{"compound": "HoCl2F", "space_group": "Immm", "method": "r2SCAN+rVV10", "nearest neighbours (Ho–F) [Å]": 2.14, "nearest neighbours (Ho–Cl) [Å]": 2.64}
{"compound": "K3LaSi2O7", "space_group": "P6_3/mmc", "method": "DFT (r2SCAN)", "nearest neighbours (Si–O) [Å]": 1.62, "nearest neighbours (La–O) [Å]": 2.39, "nearest neighbours (K–O) [Å]": 2.87}
{"compound": "Fe3Ni3Ir2", "space_group": "Immm", "method": "DFT (r2SCAN)", "nearest neighbours (Fe–Ni) [Å]": 2.50, "nearest neighbours (Ni–Ni) [Å]": 2.51, "nearest neighbours (Fe–Ir) [Å]": 2.58}
{"compound": "KHg2SeBr8", "space_group": "P-1", "method": "r2SCAN+rVV10", "nearest neighbours (Hg–Br) [Å]": 2.46, "nearest neighbours (Se–Br) [Å]": 2.54, "nearest neighbours (K–Br) [Å]": 3.13}
{"compound": "CrFe12Ge3", "space_group": "Pm-3m", "method": "DFT (r2SCAN)", "nearest neighbours (Cr–Fe) [Å]": 2.47, "nearest neighbours (Fe–Fe) [Å]": 2.48, "nearest neighbours (Fe–Ge) [Å]": 2.50}
{"compound": "C12H10N2PtS2", "space_group": "C2/c", "method": "r2SCAN+rVV10", "nearest neighbours (H–C) [Å]": 1.08, "nearest neighbours (N–C) [Å]": 1.34, "nearest neighbours (C–S) [Å]": 1.74, "nearest neighbours (N–Pt) [Å]": 2.04}
{"compound": "Tl2RuBr6", "space_group": "C2/m", "method": "r2SCAN+rVV10", "nearest neighbours (Ru–Br) [Å]": 2.47, "nearest neighbours (Tl–Br) [Å]": 3.37}
{"compound": "K3U2HfS6", "space_group": "C2/m", "method": "DFT (r2SCAN)", "nearest neighbours (Hf–S) [Å]": 2.62, "nearest neighbours (U–S) [Å]": 2.81, "nearest neighbours (K–S) [Å]": 3.11}